OH-terminated amorphous HfO$_2$ (6.7 OH nm⁻²), Hf atom (bonded to 4 O, and to 3 O of the surface) of intact adsorbed Hf(OMe)4, at a coverage of 0.84/nm² by HSE06 ΔSCF on r2SCAN+rVV10 geometries (remark: its lab check passed, but had no case like this; one small patch, and a learned potential made the glass; less sure for a transition metal in a compound) → Hf 4f7/2 core-level shift with respect to the substrate line 0.82 eV
(101)-oriented α-cristobalite SiO$_2$ with a single-silanol surface concentration of 4.9 × 10¹⁴ cm⁻², Hf atom (in C2H7HfO3Zn; bonded to 3 O, and to 2 O of the surface) of the adsorbed product of the step Hf-O-H* + ZnEt2 → Hf-O-ZnEt* + C2H6 (earlier: HfCl4 binds at O-H and loses Cl as HCl, then H2O replaces the grafted group's Cl with OH, releasing HCl (three times)), at a coverage of 0.61/nm² by PBEsol ΔSCF on r2SCAN+rVV10 geometries (remark: not checked against measurements; the product may have lower forms; less sure for a transition metal in a compound) → ΔE$_B$(Hf 4f7/2) relative to Hf bound to 4 Cl in HfCl$_4$(g) -1.64 eV